DFT results

Within rev-vdW-DF2, (CH3)3CNH2(ad) → (CH3)3CNH(ad) + H(ad) on Mo(110) with toluene precoverage 1.1 nm⁻² (1.75 nm² cell) (remark: this method missed its lab check on clean surfaces' barriers; the clean surface's cell may differ in width) is found to have a ΔΔE_TS (covered − clean, each vs. gas phase) of 0.10 eV.